crystal & system & method & remark & result \\
\hline
Si(111) with one Cl on each top Si atom & etch step (*Si)2SiCl2 + F(g) → (*Si)SiCl2F + *Si• (F• breaking the Si-Si back bond; once the site has reacted with 1 Cl2), 1.15 nm² supercell & RPBE//r2SCAN+rVV10 & not checked against measurements; an adsorbed atom starts beneath the surface; includes the strain of a crowded layer & ΔE (separated reactants → product, best site) -4.75 eV \\
Ir(111)-(2×2) with 0.25 ML of O in fcc sites & Cl atom (bonded to Ir of the surface) of reacted SOCl2 (split into ClOS (on Ir and O) and Cl (on Ir)), at a coverage of 0.98/nm² & r2SCAN on r2SCAN+rVV10 geometries & other products may be lower & ground-state q$_{Bader}$(Cl) -0.35 e; final-state Bader charge of Cl, including the core-hole charge 0.05 e; Bader electron gain ΔN of the adsorbate in response to core ionization (overestimates the transferred charge) 0.72 \\
atomic H adsorbed on Al-terminated RuAl(100) precovered with 2.5 (EtCp) per nm² & supercell area of 1.61 nm² & rev-vdW-DF2 & the layer rearranges into a higher form than its reference, and a lower one may exist; the search may have missed a lower arrangement of the layer & shortest H-Ru distance (adsorbate H, surface Ru) 1.66 Å \\
aqueous conversion of [WO(C6H6O7)(OH)(H2O)] (distorted octahedral, doublet, ligand bound by 1 alcohol OH and 2 carboxyl O, protonated at carboxyl O and coordinated alcohol O) to [W(C6H6O7)(OH)3(H2O)] (octahedral, doublet, ligand bound by 1 alcohol O and 1 carboxyl O, protonated at carboxyl O ×2) & balanced by liquid water; ligand, in any protonation state: citrate & ωB97M-V/SMD//B3LYP-D4 with no outer waters & not checked against measurements & ΔG° at 25 °C 13.3 kJ/mol \\
Pd atom inserted into amorphous Si$_3$N$_4$ & q = -1, midgap Fermi level, mean over the most stable site in each supercell & r2SCAN+rVV10 on r2SCAN geometries & not checked against measurements; a learned potential made the glass; the guest binds to a flaw of the glass in some cells; charge or spin leaves the guest in some cells; the glass settled further in some cells & heat of solution relative to bulk Pd 1.58 eV; solution energy relative to a free Pd atom -2.86 eV \\
A-lanthanum(III) oxide & Al substituting for La adjacent to Ge substituting for La, charge -3, at a 4-fold site of O, C1 symmetry, local vibrational mode: the highest of 4, mainly a stretch of O-Al & r²SCAN & - & fraction of the mode's kinetic energy on one O atom 1.75 Å from the defect Al atom 0.55; fractional contribution of the defect's aluminum atom to the kinetic energy of the mode 0.41; angle between the c axis and the displacement of the defect Al atom 64 ° \\
[Ce(H$_2$PO$_4$)$_2$(H$_2$O)$_6$]⁺ cation in water & square antiprismatic, doublet, ligand bound by 2 phosphoryl O, protonated at phosphoryl O ×4; ligand, in any protonation state: phosphate & B3LYP-D4/C-PCM with no outer waters & - & highest harmonic frequency 3838 1/cm \\
argutite (germanium oxide) & Ag substituting for Ge, charge -1, spin 1, about D2h symmetry, nucleus: O with 3 Ge at 1.87 to 1.90 Å, 4.46 Å from the atom with the most spin, mean of 8 alike & r2SCAN on HSE06 geometries & - & ¹⁷O quadrupolar coupling constant C$_Q$ 7.88 MHz; spin-up minus spin-down electron count in the atom's Voronoi cell 0.008 electrons \\
α-quartz SiO2(10-10) with 7.6 vicinal silanols per nm² & band of the Si-O stretch of OH bonded to Si (the higher in wavenumber of 2 such; 3 modes per cell) at the reacting site before the step O-H* + HfCl4 → O-HfCl3* + HCl, 1.3 nm² cell & PBEsol & such values missed their lab check in r2SCAN+rVV10 & harmonic freq. (intensity-weighted avg.) 956 1/cm \\
monoclinic hafnium dioxide & Nb substituting for Hf adjacent to Zr substituting for Hf, charge -1, spin 1, about C1 symmetry, nucleus: Zr with 7 O at 1.99 to 2.28 Å, part of the defect, 3.92 Å from the atom with the most spin & DD-PBE0 on HSE06 geometries & hardly checked against measurements for such a metal; the isotropic part is numerically unsure by about 3 MHz; the isotropic part lacks core polarization & isotropic hyperfine parameter a for zirconium-91 1.38 MHz \\
TS2 for cleavage of the Al–Sb bond of the AlSb model cluster Al(OH)$_2$(H$_2$O)-SbH$_2$ by H$_3$PO$_4$ in water & 3 further explicit waters, etchant at 1 mol/L, a path on which the metal first binds the new group; at this point: Al-Sb breaks & B3LYP-D4/C-PCM & - & abs(ν$_{imag}$) 100 1/cm \\
hydroxylated wurtzite ZnO(0001) bearing 5.6 bridging OH groups per nm² & reaction O-H* + BCl3 → O-BCl2* + HCl (first ligand exchange), cell area 1.08 nm² & HSE06-D3(BJ)//r2SCAN+rVV10 & not checked against measurements; includes a rearrangement of the surface; other bonds change too; the polar slab has an unscreened field & pre-reaction adsorption energy (negative = energetically favorable) -2.95 eV \\
a-In-Zn-O (cation ratio In:Zn = 2:1) & O atom (bonded to 2 In and 2 Zn; 2.98 Å from the defect) at interstitial H (charge -1; as a hydroxyl; nearest metals Zn at 2.4 Å, In at 2.6 Å, In at 2.7 Å, Zn at 2.8 Å and In at 2.9 Å) & r²SCAN & such values missed their lab check; a learned potential made the glass; it may ionize in a larger cell; metals trap two of the electrons, and in HSE06 such forms are almost never as stable as charge +1; includes a lasting rearrangement of the glass & C_Q (e²qQ/h) of ¹⁷O 1.58 MHz; asymmetry parameter η of the electric field gradient tensor 0.26 \\
isolated Zn adatom on Mo(100) & - & transition-state theory on r2SCAN+rVV10 with PBEsol's prefactor & this method missed its lab check on barriers; the slab's magnetism may be an artefact & single-path hopping rate in the most favourable direction at 25 °C 0.48 s⁻¹; single-path hopping rate in the most favourable direction at 100 °C 200 s⁻¹; single-path hopping rate in the most favourable direction at 250 °C 190000 s⁻¹; single-path hopping rate in the most favourable direction at 400 °C 8.4e+06 s⁻¹ \\
amorphous In-Ga-Zn-O (In:Ga:Zn = 10:1:1) & O atom (of those within 4 Å) whose 1s level changes most at an O vacancy (charge 0) & r2SCAN with half a core hole & such values missed their lab check; a learned potential made the glass; some sites may ionize in a larger cell; some sites aren't minima in HSE06; some sites include a lasting rearrangement of the glass & O K-edge XAS onset shift vs. the same atom without the defect (mean of the 4 sites with 2 In and 1 Ga nearest neighbors) -0.61 eV; O K-edge NEXAFS onset shift from the defect-free reference at the same atom, averaged over 6 sites with 3 In nearest neighbors -0.49 eV; O K-edge NEXAFS onset shift from the defect-free reference at the same atom, averaged over 8 sites with 4 In nearest neighbors -0.54 eV; shift of the intensity-weighted mean energy of the oxygen K-edge absorption from the same atom's defect-free value, averaged across 26 sites -0.22 eV; shift in the center of gravity of the O K-edge absorption spectrum relative to the same atom in the defect-free structure, lowest value among 26 sites -0.74 eV; O K-edge absorption centroid shift relative to the same atom without the defect, maximum over 26 sites 0.32 eV \\
O interstitial near the o-HfO$_2$(100)/a-SiO$_2$ interface & 1.2 Å from interface 1 in a-SiO$_2$, bonded to 2 O for q = +2 and to 1 Hf + 1 Si for q = -2 & TASK & one site in one model; not converged with the cell's size; the same calculation in HSE06 missed its lab check & effective electron correlation energy, U_eff, of the defect in charge state -1 0.36 eV \\